DFT results

## ordered MoTe₀.₅Se₁.₅ (space group Cmce)
r2SCAN+D4 results
energy of formation: -0.64 eV/atom